{"formula": "orthorhombic SnCs2Br2Cl2I2", "sg": "Fmmm", "xc": "DFT (LDA)", "remark": "doubtful", "direction-averaged hole mass m_h (harmonic mean) [m0]": 1.041}
{"formula": "tetragonal CdMg2CaTe2Se2", "sg": "I4/mmm", "xc": "rMS-RPBEl", "direction-averaged hole mass m_h (harmonic mean) [m0]": 0.681}
{"formula": "monoclinic ruthenium iron phosphide (RuFeP4)", "sg": "P2/m", "xc": "DFT (PBEsol)", "remark": "doubtful: the gap is so narrow that the bands may be inverted", "direction-averaged hole mass m_h (harmonic mean) [m0]": 0.574}
{"formula": "orthorhombic Ga2SiO5", "sg": "Cmcm", "xc": "DFT (PBEsol)", "remark": "doubtful: two programs disagree under PBEsol", "direction-averaged hole mass m_h (harmonic mean) [m0]": 1.473}
{"formula": "tetragonal cesium lithium iodide (CsLiI2)", "sg": "P4/nmm", "xc": "PBEsol+SOC", "direction-averaged hole mass m_h (harmonic mean) [m0]": 0.645, "Hill-averaged shear modulus G_H [GPa]": 3.63, "polycrystalline Young's modulus (Hill) [GPa]": 9.93, "C11 [GPa]": 18.84, "C12 [GPa]": 18.47}
{"formula": "Sc2CF2", "sg": "R-3m", "xc": "vdW-DF2", "remark": "doubtful", "direction-averaged hole mass m_h (harmonic mean) [m0]": 1.139}
{"formula": "monoclinic Au2AsPO8", "sg": "C2", "xc": "r2SCAN+D3(BJ)", "remark": "doubtful", "direction-averaged hole mass m_h (harmonic mean) [m0]": 2.683}
{"formula": "MgCdTe2", "sg": "I-42d", "xc": "hybrid DFT (HSE06)", "direction-averaged hole mass m_h (harmonic mean) [m0]": 0.336, "Hill-averaged shear modulus G_H [GPa]": 14.04, "polycrystalline Young's modulus (Hill) [GPa]": 37.53, "C11 [GPa]": 49.54, "C12 [GPa]": 32.33, "C13 [GPa]": 32.45}
{"formula": "orthorhombic ZnPb3STe3", "sg": "Amm2", "xc": "DFT (PBEsol)", "remark": "doubtful", "direction-averaged hole mass m_h (harmonic mean) [m0]": 0.279}
{"formula": "tetragonal Al4PAs2Sb", "sg": "I-4", "xc": "DFT (PBEsol)", "direction-averaged hole mass m_h (harmonic mean) [m0]": 0.245}
{"formula": "TeSe2", "sg": "C2", "case": "sheet, 5 layers", "xc": "DFT (LDA)", "direction-averaged hole mass m_h (harmonic mean) [m0]": 0.432}
{"formula": "rhombohedral zinc vanadium oxide (Zn3V2O8)", "sg": "R-3m", "xc": "SOGGA11", "direction-averaged hole mass m_h (harmonic mean) [m0]": 1.649}
{"formula": "orthorhombic ZrRb2Br3Cl3", "sg": "Fmm2", "xc": "MS1", "remark": "doubtful", "direction-averaged hole mass m_h (harmonic mean) [m0]": 1.282}
{"formula": "monoclinic barium strontium titanium oxide (Ba3Sr3TiO8)", "sg": "C2/m", "xc": "DFT (r2SCAN)", "remark": "doubtful", "direction-averaged hole mass m_h (harmonic mean) [m0]": 1.015}
{"formula": "monoclinic Zn2Pb3S2Te3", "sg": "Cm", "xc": "DFT (r2SCAN)", "direction-averaged hole mass m_h (harmonic mean) [m0]": 0.588}
{"formula": "AlGaP2Te4Se4", "sg": "P1", "xc": "DFT (r2SCAN)", "remark": "doubtful", "direction-averaged hole mass m_h (harmonic mean) [m0]": 0.532}
{"formula": "monoclinic ZrTeSe4", "sg": "C2/m", "xc": "TM", "direction-averaged hole mass m_h (harmonic mean) [m0]": 0.211}
{"formula": "orthorhombic Nb3Sc6LiNa2N12", "sg": "Fmm2", "xc": "DFT (PBEsol)", "remark": "doubtful", "direction-averaged hole mass m_h (harmonic mean) [m0]": 1.435}
{"formula": "monoclinic Ba2Ge2AsP3", "sg": "C2", "xc": "DFT (PBEsol)", "remark": "doubtful: the gap is so narrow that the bands may be inverted", "direction-averaged hole mass m_h (harmonic mean) [m0]": 0.306}
{"formula": "pyrite-type PtN2", "xc": "DFT (PBEsol)", "direction-averaged hole mass m_h (harmonic mean) [m0]": 0.275}
{"formula": "CdHgTe2", "sg": "P21/c", "case": "sheet, 2 layers", "xc": "rVV10", "remark": "doubtful", "direction-averaged hole mass m_h (harmonic mean) [m0]": 0.246}
{"formula": "trigonal ZrP2O6F2", "sg": "P-3m1", "xc": "OFR2", "remark": "doubtful", "direction-averaged hole mass m_h (harmonic mean) [m0]": 2.284}
{"formula": "monoclinic barium lutetium indium oxide (Ba2LuInO5)", "sg": "Cm", "xc": "DFT (r2SCAN)", "remark": "doubtful", "direction-averaged hole mass m_h (harmonic mean) [m0]": 3.382}
{"formula": "tetragonal potassium lithium telluride (KLiTe)", "sg": "P4/nmm", "xc": "optB88-vdW", "remark": "doubtful", "direction-averaged hole mass m_h (harmonic mean) [m0]": 0.548}